| compound | space group | case | functional | WGP extinction ratio at 365 nm [dB] | wire-grid transmittance T at λ = 365 nm [%] |
|---|---|---|---|---|---|
| IrRhPtNiO6 | R3 | - | Meep, on r2SCAN+U with the gap of HSE06 | 32.7 | 64 |
| CuMn2ReSi5 | Imm2 | gap: own, wavelength: 365, period: 100, width: 30, height: 150 | Meep, on r2SCAN | 48.9 | 52 |
| AlNi2B2 | Cmmm | - | Meep, on r2SCAN | 24.1 | 66 |
| HfTiOs2 | Fm-3m | - | Meep, on r2SCAN | 39.6 | 66 |
| Pt2Ta | Cmcm | - | Meep, on r2SCAN | 50.0 | 55 |
| LiAlSi | F-43m | - | Meep, on r2SCAN with the gap of HSE06 | 52.8 | 38 |
| Ba4Pd3Si16As4 | P-43n | - | Meep, on r2SCAN with the gap of HSE06 | 37.5 | 63 |
| SnSi | P63mc | - | Meep, on r2SCAN with the gap of HSE06 | 53.7 | 49 |
| CdAl2SnSb4 | I-4 | - | Meep, on r2SCAN+rVV10 with the gap of HSE06 | 46.1 | 57 |
| Sc5Sb4Se | I4/m | - | Meep, on r2SCAN | 28.3 | 65 |
| Rh15FeO24 | P1 | - | Meep, on r2SCAN+U with the gap of HSE06 | 39.1 | 57 |
| CoSc2RhTe2 | P-4m2 | - | Meep, on r2SCAN with the gap of HSE06 | 35.2 | 63 |